According to DFT-PBEsol, Ba1 O5 Pd1 Sr2 [Immm, orthorhombic] has a density of states N(E) averaged over approximately E_F ± 0.2 eV of 0.377 states/eV per atom.
At the HISS level, Ga1 Hg3 Sr4 [Pmm2, orthorhombic] shows a density of states N(E) averaged over approximately E_F ± 0.2 eV of 0.640 states/eV per atom.
At the r²SCAN+rVV10 level, Zr2AlB [R-3m] shows a density of states N(E) averaged over approximately E_F ± 0.2 eV of 0.538 states/eV per atom and a Fermi-surface average of v_F of 4.149 10⁵ m/s.
According to DFT-r2SCAN, Ni3 Pt4 Ru1 [I4/mmm, tetragonal] has a density of states N(E) averaged over approximately E_F ± 0.2 eV of 1.197 states/eV per atom, a spin polarization near E_F of -47.64 %, a modulus of rigidity (Hill average) of 98.07 GPa, a polycrystalline Young's modulus (Hill) of 256.3 GPa, an elastic stiffness constant C11 of 306.2 GPa and an elastic stiffness constant C12 of 181.4 GPa.
According to DFT-r2SCAN, Ca1 Co1 In2 [Cmcm, orthorhombic] (fixed CaIrIn2 cell) has a density of states N(E) averaged over approximately E_F ± 0.2 eV of 0.773 states/eV per atom.
According to DFT-PBEsol, Ir6 Sc1 V1 [P4/mmm, tetragonal] (applied [100]–[001] shear of +0.75%) has a density of states N(E) averaged over approximately E_F ± 0.2 eV of 0.756 states/eV per atom, a ΔE vs. the undeformed cell of 0.602 meV per atom and a σ_shear of 1.813 GPa.
At the HISS level, Ge2 Ni1 Y6 [P-62m, hexagonal] (under biaxial strain of +2% in the (10-10) plane) shows a density of states N(E) averaged over approximately E_F ± 0.2 eV of 0.858 states/eV per atom.
At the HISS level, Lu3Bi3Al2N [Fmm2] (on the lattice of Lu3Sc3Al2N) shows a density of states N(E) averaged over approximately E_F ± 0.2 eV of 0.331 states/eV per atom.
According to DFT-PBEsol, AuCuIn2Bi4 [P3m1] (remark: doubtful) has a density of states N(E) averaged over approximately E_F ± 0.2 eV of 0.486 states/eV per atom.
According to MS-B86bl, Pd1 Si2 [C2/m, monoclinic] has a density of states N(E) averaged over approximately E_F ± 0.2 eV of 0.258 states/eV per atom.
According to DFT (LDA), CoTi3Cu4 [P4mm] (on the lattice of CoNi3Cu4) has a density of states N(E) averaged over approximately E_F ± 0.2 eV of 0.959 states/eV per atom.
According to DFT-PBEsol, ZrTiGeSi3 [C2] has a density of states N(E) averaged over approximately E_F ± 0.2 eV of 0.356 states/eV per atom.